PBEsol + Boltzmann transport gives P-3m1 Pt2Al3(01-12) under a thin melt-quenched TiN layer (layer of 44 atoms per nm², mean of 2 samples, 151 Å² surface cell) (remark: the same calculation in r2SCAN missed its lab check on pure metals; a learned potential made the layer; so thin a layer can crystallize, which makes the result depend on the cell) a surface diffuseness 1 − p (0 = fully specular) of 0.854, a current-direction-averaged slope of film resistivity versus inverse thickness per surface, thick-film limit of 24.42 μΩ cm nm, a surface-scattering contribution to the resistivity–thickness product per surface, thick-film limit, current along [2-1-10] of 18.86 μΩ cm nm and a surface-scattering contribution to the resistivity–thickness product per surface, thick-film limit, current along [01-1-1] of 30.00 μΩ cm nm. r2SCAN + Boltzmann transport gives Fe2P-type Pd2Si(10-10), Pd termination, smooth bare surface (cut with its top layer 0.34 Å above the next (Si) layer, primitive surface cell) (remark: this method missed its lab check on pure metals) a surface diffuseness 1 − p (0 = fully specular) of 0.372, a current-direction-averaged slope of film resistivity versus inverse thickness per surface, thick-film limit of 11.40 μΩ cm nm, a surface-scattering contribution to the resistivity–thickness product per surface, thick-film limit, current along [0001] of 6.06 μΩ cm nm, a surface-scattering contribution to the resistivity–thickness product per surface, thick-film limit, current along [1-210] of 16.69 μΩ cm nm, a diffuse scattering fraction 1 - p before relaxation (0 for specular scattering) of 0.355 and a slope of film resistivity versus inverse thickness per surface, thick-film limit, if surface scattering were fully diffuse of 30.64 μΩ cm nm. LAK + Boltzmann transport gives F adatom on bcc Mo(100), one per surface cell (159 Å² surface cell) (remark: the same calculation in r2SCAN missed its lab check; the bare face reconstructs in this cell) a surface diffuseness 1 − p (0 = fully specular) of 0.668, an excess resistivity × film thickness per surface, thick-film limit of 8.98 μΩ cm nm, a cross section for diffuse scattering per defect of 5.6 Å² and a ρt (defective) − ρt (clean), scaled to an areal defect density of 1 nm⁻² of 0.75 μΩ cm nm. PBEsol + Boltzmann transport gives Al-terminated L12 Al3Sc(100) with one adsorbed O atom per cell (134 Å² surface cell) (remark: the same calculation in r2SCAN missed its lab check on pure metals) a surface diffuseness 1 − p (0 = fully specular) of 0.291, an excess resistivity × film thickness per surface, thick-film limit of 7.75 μΩ cm nm, a cross section for diffuse scattering per defect of 36.4 Å² and a ρt (defective) − ρt (clean), scaled to an areal defect density of 1 nm⁻² of 9.69 μΩ cm nm. PBEsol + SOC + Boltzmann transport predicts that P-3m1 Pt2Al3(01-12) with a flat, clean surface (primitive surface cell) (remark: the same calculation in r2SCAN missed its lab check on pure metals) has a surface diffuseness 1 − p (0 = fully specular) of 0.547, a current-direction-averaged slope of film resistivity versus inverse thickness per surface, thick-film limit of 16.32 μΩ cm nm, a surface-scattering contribution to the resistivity–thickness product per surface, thick-film limit, current along [2-1-10] of 2.63 μΩ cm nm, a surface-scattering contribution to the resistivity–thickness product per surface, thick-film limit, current along [01-1-1] of 30.16 μΩ cm nm, a diffuse scattering fraction 1 - p before relaxation (0 for specular scattering) of 0.527 and a slope of film resistivity versus inverse thickness per surface, thick-film limit, if surface scattering were fully diffuse of 29.85 μΩ cm nm. PBEsol + Boltzmann transport predicts that C54 TiSi2(001) with 7.6 N atoms per nm², deposited at random and annealed (mean of 2 samples, 157 Å² surface cell, with a the shortest axis and c the longest) (remark: the same calculation in r2SCAN missed its lab check on pure metals; the bare face reconstructs in this cell) has a surface diffuseness 1 − p (0 = fully specular) of 0.808, a current-direction-averaged slope of film resistivity versus inverse thickness per surface, thick-film limit of 13.33 μΩ cm nm, a surface-scattering contribution to the resistivity–thickness product per surface, thick-film limit, current along [100] of 14.63 μΩ cm nm and a surface-scattering contribution to the resistivity–thickness product per surface, thick-film limit, current along [010] of 12.04 μΩ cm nm. LAK + Boltzmann transport predicts that C-covered hcp Ru(0001), coverage of one C atom per surface cell (101 Å² surface cell) (remark: the same calculation in r2SCAN missed its lab check) has a surface diffuseness 1 − p (0 = fully specular) of 0.410, an excess resistivity × film thickness per surface, thick-film limit of 2.94 μΩ cm nm, a cross section for diffuse scattering per defect of 37.9 Å² and a ρt (defective) − ρt (clean), scaled to an areal defect density of 1 nm⁻² of 2.72 μΩ cm nm. PBEsol + Boltzmann transport gives D019 Al3Y(0001) with a flat, clean surface (137 Å² surface cell) (remark: the same calculation in r2SCAN missed its lab check on pure metals) a surface diffuseness 1 − p (0 = fully specular) of 0.335, an excess resistivity × film thickness per surface, thick-film limit of 20.40 μΩ cm nm, a diffuse scattering fraction 1 - p before relaxation (0 for specular scattering) of 0.331 and a slope of film resistivity versus inverse thickness per surface, thick-film limit, if surface scattering were fully diffuse of 60.94 μΩ cm nm.